formula & symmetry & system & method & remark & result \\
\hline
TiTaCo$_4$Pt$_2$ & Pmm2, #25 & neutral cobalt vacancy (site 3 of 4), 32-atom host supercell & r²SCAN+rVV10 & doubtful & electronic density of states near the Fermi level (within about 0.4 eV) 0.447 states/eV per atom; DOS spin polarization near E$_F$ -61.80 %; net magnetic moment of the simulation cell (spin only) 10 μB; maximum spin magnetic moment on a single atom 1.493 μB \\
TiCrC & R3m & (11-20) surface, 7.4 Å film & MS-B86bl & doubtful: it includes the strain energy of another functional's geometry & γ$_{surf}$ 2.80 J/m^2 \\
Sn$_2$S$_3$Se & P$\bar{1}$, #2 & - & HSE06+D3 & - & computed lowest direct band-gap energy E$_{dir}$ 1.872 eV \\
YAuBi2 & P4/mmm & neutral Au-on-Bi antisite, 32-atom cell, from the pure elements & DFT (PBEsol) & - & formation energy E$_f$ -0.05 eV \\
Fe3CoNi6 & P21/m & (010) surface, 4.0 Å film & r2SCAN meta-GGA & - & computed E$_{gap}$ 0.00 eV \\
CrMnSb$_2$O$_8$ & Cmmm, #65 & (010) surface plane, 9.9 Å thick film & DFT (PBEsol) & not the ground state & γ$_{surf}$ 0.57 J/m^2 \\
Co$_3$PtAl$_4$ & Im$\bar{3}$m, #229 & - & RPA@PBEsol & doubtful: it includes the strain energy of another functional's geometry & formation energy referenced to the Pm$\bar{3}$m phases of CoAl and PtAl 28.27 meV/atom \\
CaAg$_2$S$_2$ & P$\bar{3}$m1, #164 & (10$\bar{1}$1) surface plane, 9.5 Å thick film & HSE06 hybrid DFT & - & VBM depth below vacuum 5.25 eV \\
Sr2Pt2Al3 & C2/m & - & r2SCAN meta-GGA & - & θ$_D$^el 286.2 K \\
Sc$_4$S$_5$Se & C2/m, #12 & (010) surface plane, 3.7 Å thick film & DFT (PBEsol) & - & VBM depth below vacuum 6.05 eV \\
Sr$_3$Y$_2$Pt$_4$ & C2/m, #12 & - & optB86b-vdW & - & electronic density of states near the Fermi level (within about 0.4 eV) 0.569 states/eV per atom \\
Li$_2$CdSiTe$_2$Se$_2$ & C2, #5 & - & DFT (PBEsol) & - & V/N 26.3 Å³/atom \\
YPdGe$_2$ & P2$_1$/m, #11 & - & r2SCAN meta-GGA & - & V/N 19.4 Å³/atom \\
Cu2ZnGeTe4 & C2 & - & SG4 & - & V/N 26.5 Å³/atom \\
MgVO3 & Cmcm & - & MS0 & - & maximum spin magnetic moment on a single atom 1.024 μB \\
Pu$_2$Rh$_2$In & P4/mbm, #127 & (100) surface plane, 3.7 Å thick film & DFT (PBEsol) & - & WF 3.19 eV \\
Zr3CoPtNiAl3 & P3 & neutral Al-on-Zr antisite, 27-atom cell, from the pure elements & r2SCAN meta-GGA & - & formation energy E$_f$ 1.08 eV \\
AuAg$_2$In & P$\bar{3}$m1, #164 & - & r²SCAN+rVV10 & - & V/N 18.5 Å³/atom \\
TiMo3 & Immm & (010) surface, 6.6 Å film & DFT-LDA & - & electronic density of states near the Fermi level (within about 0.2 eV) 1.324 states/eV per atom \\
MgPb$_4$Se$_5$ & C2/m, #12 & gallium atom occupying a lead lattice site (site 1 of 2), site fraction 1/12 & r2SCAN meta-GGA & doubtful: the moment doesn't fit the electron count, so bands are partly filled on this k-mesh & net magnetic moment of the simulation cell (spin only) 0.778 μB; maximum spin magnetic moment on a single atom 0.200 μB \\
CuAlI$_4$ & I$\bar{4}$, #82 & silicon atom occupying an aluminum lattice site, site fraction 1/5 & r2SCAN meta-GGA & - & ΔE$_{sub}$ 2.86 eV \\
Hf$_2$ZrTiSe$_8$ & P2, #3 & ultrathin sheet, 2 layers thick & r²SCAN+D3(BJ) & - & average distance from each atom to its closest neighbor 2.613 Å; vertical distance between the top and bottom atoms 9.332 Å; average layer-to-layer distance 6.169 Å \\
Ga$_2$SbS$_4$ & I4/m, #87 & (100) surface plane, 10.8 Å thick film & rev-vdW-DF2 & doubtful: it includes the strain energy of another functional's geometry & γ$_{surf}$ 0.33 J/m^2 \\
Sr2AlGeAs & P-1 & Si substituting for Ge, 1 in 6 & r²SCAN+SOC & doubtful: it includes the strain energy of another functional's geometry & ΔE$_{sub}$ 0.47 eV \\